DD-RSH-CAM with spin-orbit coupling predicts that MgI in P-3m1 has a calculated Eg of 2.04 eV.